{"compound": "vulcanite CuTe", "space_group": "Pmmn, #59", "system": "+4.5% biaxial strain in the (001) plane", "method": "HSE12s+SOC", "density of states within about 0.2 eV of the Fermi level [states/eV per atom]": 0.358, "mean Fermi velocity [10⁵ m/s]": 7.029}
{"compound": "Ti6CoCuRh4", "space_group": "I4/mmm, #139", "method": "DFT-HSE06", "remark": "doubtful", "formation energy [eV/atom]": -0.70}
{"compound": "BaSr3Sb2O", "space_group": "I4mm, #107", "method": "DFT-PBEsol", "hole mass (harmonic mean over directions) [m_e]": 0.219, "shear modulus (Hill average) [GPa]": 25.91, "Young's modulus (Hill average) [GPa]": 64.06, "elastic constant C11 [GPa]": 84.61, "elastic constant C12 [GPa]": 24.80, "elastic constant C13 [GPa]": 22.56}
{"compound": "Pt2Au", "space_group": "P-3m1, #164", "method": "HSE12", "density of states within about 0.2 eV of the Fermi level [states/eV per atom]": 0.757, "mean Fermi velocity [10⁵ m/s]": 6.238}
{"compound": "Ba2SrIn2As2P2", "space_group": "Cm", "method": "DFT-PBEsol", "remark": "doubtful: the gap is so narrow that the bands may be inverted", "electron effective mass [m_e]": 0.28}
{"compound": "Ba2Ca2Au4As3P", "space_group": "Cm, #8", "system": "at 1 GPa", "method": "DFT-PBEsol", "calculated band gap [eV]": 0.00}
{"compound": "Ba2AgCuSb2", "space_group": "P-6m2, #187", "method": "DFT-HSE06", "volume [Å³/atom]": 30.8}
{"compound": "Ni3NCl2I", "space_group": "Pm, #6", "method": "DFT-HSE06", "remark": "doubtful", "magnetic moment [μB/atom]": 0.00}
{"compound": "La3YAl8", "space_group": "P3m1", "method": "DFT-r2SCAN", "resistivity from phonons at 300 K (in the basal plane) [μΩ cm]": 65.13, "resistivity from phonons at 300 K (along c) [μΩ cm]": 56.06, "electron-phonon coupling constant λ": 0.660, "electrons' mean free path at 300 K [nm]": 3.411}
{"compound": "In2Ga4PAs5", "space_group": "P3m1", "method": "r2SCAN+SOC", "calculated band gap [eV]": 0.30}
{"compound": "Au4CuIn", "space_group": "C2/m", "method": "DFT (LDA)", "volume [Å³/atom]": 16.5}
{"compound": "Pt4Ag", "space_group": "R-3m, #166", "method": "DFT-r2SCAN", "volume [Å³/atom]": 15.6}
{"compound": "GaSiO3", "space_group": "P-31m", "method": "r2SCAN+D4", "formation energy [eV/atom]": -2.50}
{"compound": "BSi2P", "space_group": "I-42d, #122", "method": "PET-OMAD-S (machine-learned potential)", "formation energy [eV/atom]": -0.19}
{"compound": "Cd2SiO4", "space_group": "C2/m, #12", "method": "DFT-HSE06", "mean distance from the Si site to its 6 nearest neighbours [Å]": 1.845}
{"compound": "MgTiPtCu", "space_group": "F-43m, #216", "method": "DFT-HSE06", "calculated band gap [eV]": 0.00}